Calculated properties

When the aqueous [Ti(C4H4O6)(H2O)4]⁺ ion (octahedral, doublet, ligand bound by 1 alcohol O and 1 carboxyl O, protonated at alcohol O and carboxyl O; ligand, in any protonation state: L-tartrate) is calculated with ωB97M-V/SMD//B3LYP-D4 with no outer waters, the IAO charge on Ti is 1.40 e, the IAO-based charge of coordinated L-(+)-tartrate is -1.11 e, the mean IAO charge of the aqua ligands is 0.18 e, the most positive IAO partial charge among the hydrogen atoms is 0.445 e and the Ti spin population is 0.99. When the aqueous [TiCl(OH)3(H2O)2]⁻ ion (distorted octahedral, doublet) is calculated with ωB97M-V/SMD//B3LYP-D4 with no outer waters, the IAO charge on Ti is 1.26 e, the partial charge of the coordinated chlorine atom in the intrinsic atomic orbital basis is -0.68 e, the mean IAO partial charge on the OH ligands is -0.57 e, the mean IAO charge of the aqua ligands is 0.06 e, the most positive IAO partial charge among the hydrogen atoms is 0.428 e and the Ti spin population is 0.98.